First-principles data

Sn3Se2S4 (P-3m1) was studied in r2SCAN meta-GGA, where its magnetic moment equals 0.00 μB/atom.
Within DFT (PBE), PdBe3 (P63/mmc) is found to have a magnetic moment of 0.00 μB/atom.
LiYZn2 (Fm-3m) was studied in DFT (PBEsol), where its magnetic moment equals 0.00 μB/atom.
BeGeP2 (P-4m2) was studied in r2SCAN meta-GGA, where its magnetic moment equals 0.00 μB/atom.